{"compound": "TlOBr", "space_group": "Pmmn", "method": "r2SCAN+rVV10", "average Bader volume of Tl [Å3]": 17.9, "average Bader volume of Br [Å3]": 36.8, "average Bader volume of O [Å3]": 13.8}
{"compound": "La₈NP₃Te₄", "space_group": "R3̄m", "method": "r2SCAN+rVV10", "average Bader volume of La [Å3]": 23.3, "average Bader volume of P [Å3]": 32.0, "average Bader volume of N [Å3]": 20.8, "average Bader volume of Te [Å3]": 41.0}
{"compound": "Cl₅Cs₂InK", "space_group": "Cmc2₁", "method": "r2SCAN+rVV10", "average Bader volume of Cs [Å3]": 37.9, "average Bader volume of K [Å3]": 21.9, "average Bader volume of In [Å3]": 21.1, "average Bader volume of Cl [Å3]": 34.8}
{"compound": "C₇H₁₄AgF₃O₃S₄Si", "space_group": "P2₁", "method": "r2SCAN+rVV10", "average Bader volume of Ag [Å3]": 20.4, "average Bader volume of H [Å3]": 6.6, "average Bader volume of Si [Å3]": 4.5, "average Bader volume of C [Å3]": 10.9, "average Bader volume of O [Å3]": 16.6, "average Bader volume of S [Å3]": 17.8}